We ran r²SCAN-L on NbCrW4CN5 (Pm) (remark: doubtful: it includes the strain energy of another functional's geometry) and found that its formation energy from the elements is -0.50 eV/atom. When monoclinic AuCuO (gold copper oxide) (P2₁/m) (+1% biaxial strain in the (100) plane, other dimensions held) is calculated with DFT (r2SCAN) (remark: doubtful: two programs disagree under PBEsol), the E_strained − E_unstrained is 1.848 meV atom⁻¹. When monoclinic V₂MoO₈ (vanadium molybdenum oxide) (C2/m) (at 8 GPa) is calculated with hybrid DFT (HSE06), the calculated smallest direct gap is 1.990 eV. When orthorhombic Ti₃Nb₃Ge₄ (titanium niobium germanide) (Amm2) (+2% biaxial strain in the (001) plane) is calculated with DFT (r2SCAN), the lattice parameter along the a axis is 3.579 Å, the lattice parameter b is 9.803 Å, the c-axis length is 9.536 Å, the density ρ is 7.076 g cm⁻³, the mean NN distance is 2.592 Å and the shortest center-to-vertex distance in the Nb coordination polyhedron is 2.633 Å. We ran rev-vdW-DF2 on ScBi3Sb2Te9 (P3m1) and found that its formation energy from the elements is -0.35 eV/atom. When trigonal S₄Se₂Ta₂W (P3m1) is calculated with MACE-MPA-0 (machine-learned potential) (remark: doubtful: it includes the strain energy of another functional's geometry), the formation energy from the elements is -0.88 eV/atom. When tetragonal La₂Pd₄GaAl₃ intermetallic (P4̄m2) (-3.6% uniaxial strain along [001]) is calculated with r²SCAN+SOC (remark: doubtful), the density of states within about 0.2 eV of the Fermi energy is 0.550 states/eV per atom and the E_strained − E_unstrained is 3.998 meV atom⁻¹. When hexagonal C₂GaSiTi₄ (P6̄m2) is calculated with DFT-PBEsol, the formation energy from the elements is -0.87 eV/atom. When trigonal C₈Si₅Sn₃ (P3m1) (at 1 GPa) is calculated with r²SCAN+rVV10, the lattice parameter along the a axis is 2.990 Å, the c-axis length is 26.80 Å, the density ρ is 4.743 g cm⁻³, the mean NN distance is 1.883 Å, the shortest center-to-vertex distance in the Si coordination polyhedron is 1.811 Å and the first-shell Si bond distance (max.) is 1.902 Å. When trigonal BGa₂In₃Sb₆ (P3m1) is calculated with rMS-RPBEl, the volume is 30.8 A^3/atom. When orthorhombic LaYO₃ (lanthanum yttrium oxide) (Imma) is calculated with B1WC, the calculated Eg is 5.09 eV. We ran hybrid DFT (HSE06) on tetragonal MgPt₅Sn intermetallic (P4/mmm) and found that its calculated Eg is 0.00 eV.